| Formula | Symmetry | Functional | Bulk elastic modulus [GPa] |
|---|---|---|---|
| SrAl2SiSn | No. 156 | PET-OMAD-S (machine-learned potential) | 47 |
| PtCu2In | No. 119 | PBEsol | 166 |
| AgAlGeSeS3 | No. 1 | PBEsol | 39 |
| Ti6ZnGa | No. 200 | HSEsol | 130 |
| Zr4TiNb3Ge4 | No. 121 | PBEsol | 153 |
| CaIn4Bi2 | No. 12 | PET-OMAD-S (machine-learned potential) | 42 |
| FrK3Cl4 | No. 65 | HISS+SOC | 16 |
| MoAs2 | No. 36 | r²SCAN | 152 |
| ZnZr2N | R-3m | PET-OMat-S (machine-learned potential) | 117 |
| Ba2Ag2S3O | No. 69 | HSE06 | 56 |
| CrGe4 | No. 229 | HSE06 | 69 |
| Co3Ir3Ni2Si4 | I-42m | HSEsol | 235 |
| ZrV2N3 | No. 123 | PET-OMat-S (machine-learned potential) | 244 |
| Sc4IrAu | P4/mmm | HSE06 | 87 |
| Cu3Au-type TiZn3 | - | PET-OMAD-S (machine-learned potential) | 92 |
| Sc2PS | P4/mmm | r²SCAN | 105 |
| Cu2MgI4 | No. 121 | MACE-MPA-0 (machine-learned potential) | 16 |
| Hf2NbPt | Fm-3m | PBEsol | 172 |
| Sr6Ir3Zn2Cd | No. 8 | PBEsol | 25 |
| La2Al2Se3S | No. 6 | PBEsol | 65 |
| LiTiRhGe | No. 216 | PBEsol | 156 |
| Ti5Te | No. 65 | r²SCAN | 115 |
| PbMgZn2Se2Te2 | Cm | r²SCAN | 30 |
| BaMg2Pt | No. 160 | MACE-MPA-0 (machine-learned potential) | 37 |
| MgCo2In | No. 225 | LDA | 149 |
| K2O | No. 62 | MACE-MPA-0 (machine-learned potential) | 25 |
| Ni2AlSi2 | No. 164 | HSE06 | 169 |
| Na2YInO4 | No. 10 | HSE06 | 95 |
| Hf4RhPd | No. 123 | PBEsol | 154 |
| Mg2PtAg | No. 65 | PET-MAD-S 1.6 (machine-learned potential) | 93 |
| Ti4IrZn | No. 123 | HSE06 | 155 |
| Ag2Al2Se3S | No. 5 | PBEsol | 55 |